Calculated properties

When an antimony-for-germanium substitution (4-fold site) in orthorhombic barium copper tin germanide (Ba$_2$Cu$_4$SnGe$_3$) (C222, No. 21) (1-in-9 replacement) is calculated with r2SCAN+SOC, the N(E) within ~0.4 eV of E$_F$ is 0.483 states/eV per atom.
When orthorhombic lanthanum palladium silicide (La$_2$PdSi$_3$) (Fmmm, No. 69) is calculated with HSE03, the N(E) within ~0.4 eV of E$_F$ is 0.404 states/eV per atom.
When a neutral In vacancy in NiAgIn4 (P4/mmm) (24-atom cell) is calculated with DFT-HSE06, the N(E) within ~0.4 eV of E$_F$ is 0.345 states/eV per atom.
When a neutral Cl vacancy in Cs2RuCl2Br4 (I4/mmm) (36-atom cell) is calculated with DFT-PBEsol, the N(E) within ~0.4 eV of E$_F$ is 0.501 states/eV per atom, the spin polarization near E$_F$ is -79.18 %, the net spin magnetisation per cell is 7 Bohr magnetons and the largest single-site spin moment (m$_{max}$) is 1.200 Bohr magnetons.
When Cd substituting for Al (site 3 of 3) in Sc6InAl5 (C2/m) (1 in 10) is calculated with SCAN, the N(E) within ~0.4 eV of E$_F$ is 0.516 states/eV per atom.
When Sn substituting for In (11-fold site) in Cu2In3 (P-3m1) (1 in 18) is calculated with N12, the N(E) within ~0.4 eV of E$_F$ is 0.338 states/eV per atom.
We ran DFT-r2SCAN on a hafnium-for-zirconium substitution in orthorhombic zirconium titanium nitride (ZrTiN) (Pmmn, No. 59) (25% Hf-doped) and found that its N(E) within ~0.4 eV of E$_F$ is 0.648 states/eV per atom.
We ran DFT-HSE06 on a neutral B interstitial in Nb2Cr (I4/mmm) (27-atom cell) and found that its N(E) within ~0.4 eV of E$_F$ is 0.708 states/eV per atom.
We ran DFT-PBEsol on orthorhombic MgAg$_2$TeSe$_4$ (Imma, No. 74) and found that its N(E) within ~0.4 eV of E$_F$ is 0.338 states/eV per atom.
We ran optB88-vdW on a tantalum-for-tin substitution (site 4 of 4) in trigonal Sn$_4$S$_6$SeTe (P3m1, No. 156) (1-in-16 replacement) and found that its N(E) within ~0.4 eV of E$_F$ is 0.186 states/eV per atom.
We ran DFT-HSE06 on a neutral Pd vacancy (site 3 of 4) in TiMoPd6 (Pmm2) (32-atom cell) and found that its N(E) within ~0.4 eV of E$_F$ is 0.498 states/eV per atom.
We ran DFT (LDA) on a molybdenum-for-vanadium substitution in tetragonal Nb-V-Au compound Nb$_2$VAu$_2$ (I4/mmm, No. 139) (1-in-5 replacement) and found that its N(E) within ~0.4 eV of E$_F$ is 0.707 states/eV per atom.
We ran DFT-PBEsol on Zr8Pt2In3Ga3 (I4/mmm) and found that its N(E) within ~0.4 eV of E$_F$ is 0.679 states/eV per atom, its Hill shear modulus is 52.63 GPa, its aggregate Young's modulus Y (VRH) is 137.4 GPa, its ω$_{max}$(Γ) of the simulation cell is 246.0 1/cm, its ΔE$_{mix}$ vs. P4/mmm Zr$_4$PtIn$_3$ and P4/mmm Zr$_4$PtGa$_3$ is 24.38 meV per atom and its Hill-averaged Poisson ratio is 0.305.
We ran DFT-r2SCAN on a neutral ruthenium vacancy defect in trigonal Ru-Rh-Ga compound RuRh$_2$Ga$_3$ (P$\bar{3}$m1, No. 164) (36-atom simulation cell) and found that its N(E) within ~0.4 eV of E$_F$ is 0.265 states/eV per atom.
We ran DFT-HSE06 on a cadmium-for-aluminum substitution in tetragonal Nb-Ni-Al compound NbNiAl$_2$ (P4/mmm, No. 123) (1-in-16 replacement) and found that its N(E) within ~0.4 eV of E$_F$ is 0.291 states/eV per atom.
We ran DFT-r2SCAN on tetragonal Ru-Cu-Al compound RuCuAl$_4$ (P4/mmm, No. 123) and found that its N(E) within ~0.4 eV of E$_F$ is 0.462 states/eV per atom.